Simulation summary

We ran r2SCAN meta-GGA on cubic PdLi2Sb in #216 and found that its unit-cell parameter a is 6.343 angstrom.
We ran DFT-LDA on wurtzite BeO with Mg on 50% of the cation sites (stress-free, one quasi-random Be24Mg24O48 cell) (remark: not checked against measurements) and found that its a lattice parameter is 3.017 angstrom and its unit-cell dimension along the c axis is 4.493 angstrom.
We ran r²SCAN+rVV10 on layered hexagonal (held flat) AlN with Mg on 12.5% of the cation sites and Ti on 12.5% of the cation sites (stress-free, one quasi-random Al36Mg6Ti6N48 cell) (remark: not checked against measurements) and found that its a lattice parameter is 3.345 angstrom and its unit-cell dimension along the c axis is 4.178 angstrom.
When wurtzite-structure GaN containing 16.7 at.% zinc and 16.7 at.% titanium relative to total cations ((0001) thin film under -2% biaxial strain, one quasirandom Ga32Zn8Ti8N48 supercell) is calculated with DFT-LDA (remark: not checked against measurements), the a lattice parameter is 3.117 angstrom and the unit-cell dimension along the c axis is 5.215 angstrom.
We ran HSE06 hybrid DFT on polar orthorhombic ZrO2 (space group Pca2_1) with 6.25% of the cations replaced by Sc and 3.12% of the anions replaced by F (zero external stress, random alloy modelled by one Zr30Sc2O62F2 SQS) (remark: not checked against measurements) and found that its a lattice parameter is 5.266 angstrom, its lattice parameter b is 5.055 angstrom and its unit-cell dimension along the c axis is 5.088 angstrom.
When zb-GaN with 12.5% of the cations replaced by Zn and 4.17% of the N sites left vacant for charge compensation (zero external stress, random alloy modelled by one Ga42Zn6N46 SQS) is calculated with r²SCAN+rVV10 (remark: not checked against measurements), the a lattice parameter is 4.518 angstrom.
When wurtzite ZnO with Ca on 25% of the cation sites ((0001) film at 0% biaxial strain, one quasi-random Zn36Ca12O48 cell) is calculated with r2SCAN meta-GGA (remark: not checked against measurements), the a lattice parameter is 3.378 angstrom and the unit-cell dimension along the c axis is 5.230 angstrom.
When r-TiO2 (rutile phase) ((100) film strained 25% of the way to the lattice of WO2, space group C2, the ideal rutile cell's axes) is calculated with DFT (PBEsol) (remark: not checked against measurements; its symmetry isn't settled), the unit cell parameter a is 4.580 angstrom, the b is 4.667 angstrom, the length of lattice vector c is 2.897 angstrom and the formula unit volume Vfu is 30.96 Å³.
When anatase TiO2 with 3 Sc for Ti and 1 interstitial Sc in 12 formula units (lowest arrangement found, stress-free, space group P1, the ideal anatase cell's axes a ≤ b) is calculated with DFT (PBEsol) (remark: not checked against measurements), the unit cell parameter a is 3.853 angstrom, the b is 3.950 angstrom, the length of lattice vector c is 9.581 angstrom, the formula unit volume Vfu is 36.46 Å³ and the largest departure of a unit-cell angle from 90° is 0.3 deg.
When polar orthorhombic HfO2 (space group 29) with a cation-site Ti fraction of 6.25% ((001) thin film under -2% biaxial strain, one quasirandom Hf30Ti2O64 supercell) is calculated with DFT-LDA (remark: not checked against measurements), the a lattice parameter is 5.067 angstrom, the lattice parameter b is 4.859 angstrom and the unit-cell dimension along the c axis is 5.053 angstrom.
We ran r2SCAN meta-GGA on rock salt Al0.67Sc0.33N with In on 12.5% of the cation sites (stress-free, one quasi-random Al26Sc16In6N48 cell) (remark: not checked against measurements) and found that its a lattice parameter is 4.305 angstrom.
When AlN in the NaCl (B1) structure containing 12.5% zinc and 4.17% molybdenum on the metal sites (zero external stress, random alloy modelled by one Al40Zn6Mo2N48 SQS) is calculated with DFT (PBEsol) (remark: not checked against measurements), the a lattice parameter is 4.099 angstrom.
We ran DFT-LDA on Ga-substituted Al0.75Sc0.25N in the layered hexagonal phase, kept flat, with Ga at 8.33% cation-site occupancy (lattice-matched in plane to wurtzite (0001), biaxially strained by -1%, one SQS supercell (Al32Sc12Ga4N48)) (remark: not checked against measurements) and found that its a lattice parameter is 3.172 angstrom and its unit-cell dimension along the c axis is 4.490 angstrom.
Experiment gives Al2Y (Fd-3m) a = 7.853 Å (C15). We ran r2SCAN meta-GGA on Al2Y in Fd-3m and found that its unit-cell parameter a is 7.855 angstrom.
When orthorhombic Pd2YSi in #62 (with a the longest axis and c the shortest) is calculated with r2SCAN meta-GGA, the unit-cell parameter a is 7.338 angstrom, the b is 6.931 angstrom and the length of lattice vector c is 5.510 angstrom.
We ran r²SCAN+rVV10 on polar orthorhombic (Pca21) Hf0.5Zr0.5O2 with Ba on 6.25% of the cation sites and compensating vacancies on 3.12% of the O sites (zero external stress, random alloy modelled by one Hf15Zr15Ba2O62 SQS) (remark: not checked against measurements) and found that its a lattice parameter is 5.297 angstrom, its lattice parameter b is 5.035 angstrom and its unit-cell dimension along the c axis is 5.122 angstrom.